Calculated properties

Compound	Space group	System	Functional	Work function [eV]
CaPdAuGa2	P4/nmm, #129	(100) slab, 4.2 Å film	DFT-PBEsol	3.7